DFT results

HSE06 ΔSCF on r²SCAN+rVV10 geometries predicts that a C atom (bonded to H and 2 C; one of 5 alike) of intact adsorbed benzaldehyde on dried amorphous SiO2, with strained, exposed Si and 1.4 free OH per nm² (coverage 0.69 per nm²) (remark: not checked against measurements; one small patch, and a learned potential made the glass; the surface is metastable, as it has a lower form; at best metastable, as a reacted form is lower; less sure, as electrons probably drifted into a level that the hole pulls down) has a core-level C 1s binding-energy shift (relative to C bonded to H and 2 C in gaseous benzaldehyde, 1.39 and 1.39 Å from its heavy neighbours) of 0.54 eV.